Calculations on a C atom (in C2H3O2; bonded to 3 H and C) of reacted acetic acid (split into C2H3O2 (on Al) and H (on O)) on bare α-Al2O3(0001) (coverage 0.73 per nm²) with PBEsol ΔSCF on r2SCAN+rVV10 geometries (remark: other products may be lower) yield a C 1s core-electron binding energy (CEBE) from the adsorbate-free substrate's vacuum level on a scale anchored to one measured line of 290.64 eV.

Calculations on a Ni$_{\mathrm{Si}}$ center in 3C-SiC [F$\bar{4}$3m, #216] (spin state with total moment 2 μB for defect charge 0 and 3 μB for defect charge -1) with DFT-HSE06 (remark: such energies were too low in their lab check) yield a vertical emission energy for radiative electron capture at charge state 0 of 1.02 eV, a vertical optical ionization energy, electron to the conduction band, initial charge state -1 of 1.56 eV, a classical (Franck-Condon) emission energy for radiative hole capture at charge -1 of 0.67 eV and a vertical optical ionization energy, hole to the valence band, initial charge state 0 of 1.20 eV.